Computed values

When WSiC2 in P3m1 is calculated with DFT-PBEsol, the volume is 11.5 Å³ per atom.